rev-vdW-DF2//r²SCAN+rVV10 run on bare anatase TiO2(001), etch step Cl2(g) → Cl (on 1 O and 1 Ti) + Cl (on 1 Ti), with the surface's Ti-O parted (Cl2 breaking its Cl-Cl bond), 1.28 nm² slab cell (remark: not checked against measurements; a higher saddle may lie on the way; a lower path may exist; the saddle covers only a later part of the step; the surface is metastable, as it has a lower form) finished: ΔE‡ relative to the initial state = 0.04 eV, ΔETS (relative to the separated reactants) = -0.75 eV
DD-PBE0 on HSE06 geometries run on diamond cubic Si [Fd-3m], Sn on Si's site next to interstitial Cu, charge 0, spin 1/2, about C2v symmetry, nucleus: Si with 3 Si at 2.34 to 2.37 Å, 1 Cu at 2.44 Å and 1 Sn at 2.59 Å, 2.44 Å from the atom with the most spin, mean of 2 alike (remark: probably depends on the cell's size; the isotropic part lacks core polarization) finished: isotropic part of the ²⁹Si hyperfine tensor = -29.6 MHz, silicon-29 dipolar hyperfine coupling constant (A∥ − A_iso)/2 = 0.24 MHz
transition-state theory with Eckart tunneling on PBE0-D3(BJ)//ωB97X-D3(BJ) run on the gas-phase protolysis Rh(EtCp)(CO)2 + CH3CH2OH → Rh(CH3CH2O)(CO)2 + EtCpH, EtCpH: 1-ethylcyclopentadiene (remark: the same calculation in ωB97M-V missed its lab check on rates) finished: log₁₀ of the rate coefficient in cm³ molecule⁻¹ s⁻¹ at 100 °C in the high-pressure limit = -29.9, log₁₀ of the rate coefficient in cm³ molecule⁻¹ s⁻¹ at 200 °C in the high-pressure limit = -25.9, log₁₀ of the rate coefficient in cm³ molecule⁻¹ s⁻¹ at 300 °C in the high-pressure limit = -23.9, log₁₀ of the rate coefficient in cm³ molecule⁻¹ s⁻¹ at 400 °C in the high-pressure limit = -22.6
HSE run on hexagonal lanthana [P-3m1], nearest-neighbor Si_La–H_i pair, charge +1, spin 1/2, about C1 symmetry, nucleus: La with 7 O at 2.34 to 2.80 Å, 3.85 Å from the atom with the most spin (remark: this charge is never the stable one; probably depends on the cell's size) finished: net unpaired spin inside the atomic Voronoi polyhedron = 0.005 electrons, d contribution to the site's PAW-sphere spin magnetisation = 0.003 electrons, f-projected spin magnetization within the atom's PAW sphere = 0.002 electrons